DFT results

α-Al2O3, F–Zr complex (F_O–Zr_Al), global-minimum configuration found for each charge state by r2SCAN (remark: the supercell may bias an open shell's anisotropy; not checked against measurements) -> linear strain dependence of the formation energy under in-plane biaxial tension on (001), defect charge -1, Fermi level pinned at the valence band edge -555 meV/%, strain sensitivity of the defect formation energy under [100] uniaxial tensile stress, signed minimum over orientations (q = -1, Fermi level at VBM) -238 meV/%, strain coefficient of the formation energy (tension positive) for uniaxial loading along [100] with free lateral relaxation, most positive over orientations, charge -1, Fermi level at EV -127 meV/%
quartz (SiO2) (No. 154), C–Sn complex (C_Si–Sn_Si), global-minimum configuration found for each charge state by r2SCAN (remark: the supercell may bias an open shell's anisotropy; not checked against measurements) -> linear strain dependence of the formation energy under in-plane biaxial tension on (001), defect charge +1, Fermi level pinned at the valence band edge 25 meV/%, strain sensitivity of the defect formation energy under [100] uniaxial tensile stress, signed minimum over orientations (q = +1, Fermi level at VBM) -33 meV/%, strain coefficient of the formation energy (tension positive) for uniaxial loading along [100] with free lateral relaxation, most positive over orientations, charge +1, Fermi level at EV 82 meV/%
monoclinic HfO2, Sc–Li complex (Sc_Hf–Li_i), global-minimum configuration found for each charge state by HSEsol (remark: the supercell may bias an open shell's anisotropy; not checked against measurements) -> linear strain dependence of the formation energy under in-plane biaxial tension on (001), defect charge +1, Fermi level pinned at the valence band edge -21 meV/%, slope of defect formation energy vs. tensile strain, uniaxial stress along [100], charge +1, Fermi level at the valence band edge -8 meV/%
HfSiO4 (No. 141), Ni-on-Hf substitution (Ni_Hf), global-minimum configuration found for each charge state by HSE06 (remark: the supercell may bias an open shell's anisotropy; not checked against measurements) -> linear strain dependence of the formation energy under in-plane biaxial tension on (001), defect charge -2, Fermi level pinned at the valence band edge 25 meV/%, strain sensitivity of the defect formation energy under [100] uniaxial tensile stress, signed minimum over orientations (q = -2, Fermi level at VBM) 10 meV/%, strain coefficient of the formation energy (tension positive) for uniaxial loading along [100] with free lateral relaxation, most positive over orientations, charge -2, Fermi level at EV 14 meV/%